rev-vdW-DF2 predicts that CH3CNHCH adsorbed on Co/Si-terminated CoSi2(110) has a C-C bond length within the adsorbate of 1.50 Å.